formula, space group, case, method, formation energy [eV]
titanium niobium germanide (Ti3NbGe8), "C222, No. 21", "neutral missing germanium atom (v_Ge) (next to 5 Ge, 1 Nb and 4 Ti), pure-element reservoirs, 24-atom supercell", PBEsol, 1.93